Simulation summary

With r²SCAN shifted to the HSE06 gap, we obtain for Na<sub>4</sub>Be<sub>3</sub>O<sub>5</sub> in C2/c a refractive index in the long-wavelength limit of 1.56, an ion-clamped dielectric constant of 2.42, a 589 nm refractive index of 1.57, an optical anisotropy Δn in the long-wavelength limit of 0.009, a birefringence Δn at 589 nm of 0.010 and an Abbe number V<sub>d</sub> of 47.
Calculations on AgTlK2Br5 in Cmc2_1, orthorhombic with r²SCAN+rVV10 yield an electric field gradient V<sub>zz</sub> at Tl of 3.95 ×10²¹ V/m², a η<sub>Q</sub>(Tl) of 0.85, an electric field gradient V<sub>zz</sub> at Ag of 10.2 ×10²¹ V/m² and a η<sub>Q</sub>(Ag) of 0.36.
With r²SCAN + SOC, we obtain for CaHPO<sub>4</sub>·2H<sub>2</sub>O in Cc a r2SCAN gap with SOC of 6.23 eV.
With r2SCAN meta-GGA, we obtain for Sc<sub>3</sub>RuB<sub>7</sub> in Cmcm an electric field gradient V<sub>zz</sub> at Ru of -1.37 ×10²¹ V/m², a η<sub>Q</sub>(Ru) of 0.75, a magnitude of the Ru quadrupole coupling constant of 15.3 MHz and a highest-frequency Ru NQR line of 4.21 MHz.
Calculations on C<sub>16</sub>H<sub>12</sub>Cl<sub>2</sub>CuN<sub>2</sub>O<sub>6</sub> in P-1 with r²SCAN+rVV10 yield a C 2p orbital occupancy per atom of 2.7, an occupied C 2p band center relative to the valence band maximum of -5.41 eV, an O 2p orbital occupancy per atom of 4.8, an occupied O 2p band center relative to the valence band maximum of -4.38 eV, a Cl 3p orbital occupancy per atom of 3.2 and an occupied Cl 3p band center relative to the valence band maximum of -4.70 eV.
Calculations on CaHfTiPt<sub>2</sub> in I-4m2 with r2SCAN meta-GGA (remark: metallic, and in good metals electrons carry most of the heat) yield a Wiedemann–Franz electronic thermal conductivity at 300 K of 30 W m-1 K-1, a Pugh's ductility index (B/G) of 2.98, a longitudinal wave velocity of 4.12 km/s, a shear wave velocity of 1.99 km/s, a mean acoustic wave velocity of 2.23 km/s, a θ<sub>Debye</sub> of 239 K and a lower limit of lattice thermal conductivity of 0.58 W m-1 K-1.
Calculations on Ba<sub>2</sub>AgUS<sub>5</sub> in Cmc2<sub>1</sub> with r²SCAN+rVV10 yield a splitting between the top valence band and the next same-spin band of 0.06 eV.
Calculations on Sr2Rh4SnGe3 in P-4m2 with r2SCAN meta-GGA yield a bandwidth of hyperbolic dispersion of 0.00 eV and an average interband ε₂ between 800 and 2500 nm of 41.
Calculations on C<sub>12</sub>H<sub>12</sub>CuN<sub>2</sub>O<sub>8</sub> in P-1 with r²SCAN+rVV10 yield a volume magnetization μ<sub>0M</sub> of 0.037 T.
With r2SCAN meta-GGA, we obtain for Ba<sub>2</sub>Zn<sub>3</sub>Ga<sub>4</sub>Sn in P-4m2 an ε′(633 nm) of 2.6 and a dielectric loss factor ε″ at 633 nm wavelength of 23.
With r²SCAN+rVV10, we obtain for BaAs<sub>2</sub>F<sub>8</sub> in C2/m an elastic stiffness C44 of 7.2 GPa, an elastic stiffness C55 of 16.6 GPa, an elastic stiffness C66 of 11.3 GPa, an elastic stiffness C15 of 2.7 GPa, an elastic stiffness C25 of -8.4 GPa and an elastic stiffness C35 of 4.5 GPa.
With r2SCAN meta-GGA, we obtain for calcium hexafluoroplatinate(IV) in C2/m a m*<sub>DOS</sub> (electrons) of 8.8 m₀, an electron effective density of states (Nc) at 300 K of 6.6e+20 per cm³, an energy offset of the second conduction band from the first of 0.00 eV, an effective mass of a hole (m*<sub>h</sub>) of 8.7 m₀, a DOS effective mass m*<sub>DOS</sub> (holes) of 11 m₀ and a valence-band effective DOS at 300 K of 9.1e+20 per cm³.
Calculations on Pr<sub>2</sub>MoTe<sub>4</sub>O<sub>14</sub> in P-1 with r2SCAN meta-GGA yield an a-axis hole effective mass of 1.1 m₀, a hole mass 16° off the (010) normal of 11 m₀ and a hole effective mass at 17° from the c* axis of 20 m₀.
With r²SCAN+U+rVV10, we obtain for Tl2CuVCl6 in P-3m1 a volume per atom of 23.6 Å^3/atom.
Calculations on ScMgHfZr3 in P21/m with r2SCAN meta-GGA yield a magnitude of the Mg quadrupole coupling constant of 5.15 MHz, a highest-frequency Mg NQR line of 1.55 MHz, an electric field gradient V<sub>zz</sub> at Hf of -3.18 ×10²¹ V/m², a η<sub>Q</sub>(Hf) of 0.76, a magnitude of the Hf quadrupole coupling constant of 259 MHz and a highest-frequency Hf NQR line of 52.2 MHz.
Calculations on CaCrF<sub>6</sub> in R-3 with r²SCAN+U yield an average QTAIM charge of Ca of 1.73 e, an average QTAIM charge of Cr of 2.36 e and an average QTAIM charge of F of -0.68 e.
With r2SCAN meta-GGA, we obtain for Hf<sub>2</sub>VFe<sub>3</sub> in R-3m an absorptive part of the interband relative permittivity at 0.5 eV of 32, an absorptive part of the interband relative permittivity at 0.75 eV of 27, an absorptive part of the interband relative permittivity at 1 eV of 30, an absorptive part of the interband relative permittivity at 1.25 eV of 30, an absorptive part of the interband relative permittivity at 1.5 eV of 32 and an absorptive part of the interband relative permittivity at 2 eV of 30.
With r2SCAN meta-GGA, we obtain for CaAlSiH in P3m1 a dE_g/dP of -29.3 meV/GPa, a calculated derivative of the band gap with respect to ln V of 1.54 eV, a calculated dE_g^dir/d ln V of -0.69 eV and a bulk modulus B of 52.4 GPa.
Calculations on CaPd2Zn4 in P42/mnm with r2SCAN meta-GGA yield an unscreened Drude plasma frequency ħω_p of 6.36 eV, a lowest principal unscreened plasma frequency of 5.74 eV, a lowest plasmon frequency of 11.60 eV, a plasmonic figure of merit −ε′/ε″ at 633 nm of 0.45, an opaque-surface solar absorptance α<sub>sol</sub> of 33 % and a visible light transmittance of a 10 nm film of 32 %.
Calculations on Ba<sub>3</sub>MgPu<sub>2</sub>O<sub>9</sub> in P-3m1 with r²SCAN+U yield an electric field gradient V<sub>zz</sub> at Mg of 0.028 ×10²¹ V/m², a η<sub>Q</sub>(Mg) of 0.00, a magnitude of the Mg quadrupole coupling constant of 0.135 MHz and a highest-frequency Mg NQR line of 0.041 MHz.
Calculations on Cu<sub>11</sub>Zn in P2/m with r2SCAN meta-GGA yield a Cu–Cu nearest-neighbor distance of 2.51 Å and a shortest Cu–Zn distance of 2.53 Å.
Calculations on Ca2Pd4As3 in I-4m2 with r2SCAN meta-GGA yield an absorptive part of the interband relative permittivity at 0.5 eV of 31, an absorptive part of the interband relative permittivity at 0.75 eV of 28, an absorptive part of the interband relative permittivity at 1 eV of 27, an absorptive part of the interband relative permittivity at 1.25 eV of 18, an absorptive part of the interband relative permittivity at 1.5 eV of 16 and an absorptive part of the interband relative permittivity at 2 eV of 13.
With r²SCAN+rVV10, we obtain for 1T-platinum(IV) sulfide an electron effective mass of 0.35 m₀.
With r²SCAN+rVV10, we obtain for C<sub>14</sub>H<sub>11</sub>ClN<sub>2</sub>O in P-1 an average QTAIM charge of C of 0.14 e, an average QTAIM charge of H of 0.19 e, an average QTAIM charge of O of -1.18 e, an average QTAIM charge of N of -1.30 e and an average QTAIM charge of Cl of -0.26 e.
Calculations on CrW<sub>2</sub>O<sub>6</sub> in P3 with r²SCAN+U yield an ab-plane effective electron mass of 6.3 m₀ and an electron effective mass along c of 2.3 m₀.
With r2SCAN meta-GGA, we obtain for Au<sub>2</sub>MnSn in P4/mmm a logarithmic derivative of the magnetic moment with respect to volume of 0.24 and a bulk modulus B of 100 GPa.
With r²SCAN+rVV10, we obtain for C10H18N2O2 in P-1 an energy separation between the two highest valence bands of 0.07 eV.
With r2SCAN meta-GGA, we obtain for Sc<sub>3</sub>NiPd<sub>2</sub>Ga<sub>3</sub> in P-62m an unscreened Drude plasma frequency ħω_p of 3.75 eV, a lowest principal unscreened plasma frequency of 3.07 eV, a lowest plasmon frequency of 13.14 eV, an opaque-surface solar absorptance α<sub>sol</sub> of 43 %, a visible light transmittance of a 10 nm film of 22 % and a bandwidth of hyperbolic dispersion of 0.00 eV.
Calculations on La<sub>4</sub>FeRu<sub>3</sub>As<sub>4</sub>O<sub>4</sub> in P-42m with r2SCAN meta-GGA yield a shortest La–O distance of 2.38 Å, a shortest Ru–As distance of 2.41 Å and a shortest Fe–As distance of 2.44 Å.
With r²SCAN+U+rVV10, we obtain for Rb<sub>3</sub>Mn<sub>2</sub>GeCl<sub>9</sub> in P-3m1 a formation energy of -1.77 eV per atom.
With r2SCAN meta-GGA, we obtain for La<sub>2</sub>Au<sub>6</sub>Si<sub>3</sub> in P-62m an average QTAIM charge of La of 1.70 e, an average QTAIM charge of Au of -0.85 e and an average QTAIM charge of Si of 0.57 e.
With r2SCAN meta-GGA, we obtain for MgAuF6 in R-3 a calculated E<sub>g</sub> of 1.05 eV.